First-principles data

1. LiCl(100) [Fm-3m] on top of Rb<sub>2</sub>Se<sub>3</sub>(010) [Cmc2<sub>1</sub>]: r2SCAN+rVV10 with HSE06 band edges valence band offset of LiCl with respect to Rb<sub>2</sub>Se<sub>3</sub> -3.40 eV, conduction band offset of LiCl with respect to Rb<sub>2</sub>Se<sub>3</sub> 2.95 eV
2. Si(110) [Fd-3m] on top of LaAlO<sub>3</sub>(10-14) [R-3c]: r2SCAN+rVV10 with HSE06 band edges valence band offset of Si with respect to LaAlO<sub>3</sub> 4.47 eV, conduction band offset of Si with respect to LaAlO<sub>3</sub> 0.340 eV; vs experiment: the interface of Si with LaAlO3: valence band offset = 3.2 eV (Si's edge is the higher, film, XPS); the interface of Si with LaAlO3 (amorphous): conduction band offset = 1.8 eV (LaAlO3's edge is the higher, derived from valence band offset with 6.2 eV gap)
3. CdO(100) [Fm-3m] on top of AlInN<sub>2</sub>(010) [Pmc2<sub>1</sub>] [wurtzite (10-10)]: r2SCAN+rVV10 with HSE06 band edges valence band offset of CdO with respect to AlInN<sub>2</sub> -0.753 eV, conduction band offset of CdO with respect to AlInN<sub>2</sub> -2.39 eV
4. SiO<sub>2</sub>(100) [I-42d] on top of ZrO<sub>2</sub>(110) [Pca2<sub>1</sub>], fit 2: r2SCAN+rVV10 with HSE06 band edges valence band offset of SiO<sub>2</sub> with respect to ZrO<sub>2</sub> -0.102 eV, conduction band offset of SiO<sub>2</sub> with respect to ZrO<sub>2</sub> 2.22 eV
5. LaOCl(001) [P4/nmm] on top of Ba<sub>3</sub>TiS<sub>5</sub>(001) [I4/mcm]: r2SCAN+rVV10 with HSE06 band edges valence band offset of LaOCl with respect to Ba<sub>3</sub>TiS<sub>5</sub> -2.52 eV, conduction band offset of LaOCl with respect to Ba<sub>3</sub>TiS<sub>5</sub> 0.879 eV
6. CaCl<sub>2</sub>(010) [Pnnm] on top of KCl(100) [Fm-3m]: r2SCAN+rVV10 with HSE06 band edges valence band offset of CaCl<sub>2</sub> with respect to KCl -0.760 eV, conduction band offset of CaCl<sub>2</sub> with respect to KCl -0.309 eV
7. SiO<sub>2</sub>(001) [P4<sub>1</sub>2<sub>1</sub>2] on top of LaBO<sub>3</sub>(101) [Pnma]: r2SCAN+rVV10 with HSE06 band edges valence band offset of SiO<sub>2</sub> with respect to LaBO<sub>3</sub> -0.275 eV, conduction band offset of SiO<sub>2</sub> with respect to LaBO<sub>3</sub> 0.547 eV
8. MgCl<sub>2</sub>(0001) [P-3m1] on top of Sr<sub>2</sub>NI(0001) [R-3m]: r2SCAN+rVV10 with HSE06 band edges valence band offset of MgCl<sub>2</sub> with respect to Sr<sub>2</sub>NI -2.89 eV, conduction band offset of MgCl<sub>2</sub> with respect to Sr<sub>2</sub>NI 1.32 eV
9. P63/mmc K3Sb(10-10) on Fm-3m RbH(110), fit 3: r2SCAN+rVV10 with HSE06 band edges valence band offset of K<sub>3</sub>Sb with respect to RbH 1.93 eV, conduction band offset of K<sub>3</sub>Sb with respect to RbH -1.10 eV
10. Pnma MoO3(100) on P4/nbm BaAl2Te4(100): r2SCAN+rVV10 with HSE06 band edges valence band offset of MoO<sub>3</sub> with respect to BaAl<sub>2</sub>Te<sub>4</sub> -3.25 eV, conduction band offset of MoO<sub>3</sub> with respect to BaAl<sub>2</sub>Te<sub>4</sub> -2.06 eV
11. RbAlF<sub>4</sub>(001) [P4/mbm] on top of La<sub>2</sub>SiO<sub>5</sub>(100) [P2<sub>1</sub>/c]: r2SCAN+rVV10 with HSE06 band edges valence band offset of RbAlF<sub>4</sub> with respect to La<sub>2</sub>SiO<sub>5</sub> -2.38 eV, conduction band offset of RbAlF<sub>4</sub> with respect to La<sub>2</sub>SiO<sub>5</sub> 1.04 eV
12. CdF<sub>2</sub>(110) [Fm-3m] on top of Lu<sub>2</sub>O<sub>3</sub>(110) [Ia-3]: r2SCAN+rVV10 with HSE06 band edges valence band offset of CdF<sub>2</sub> with respect to Lu<sub>2</sub>O<sub>3</sub> -2.49 eV, conduction band offset of CdF<sub>2</sub> with respect to Lu<sub>2</sub>O<sub>3</sub> -2.98 eV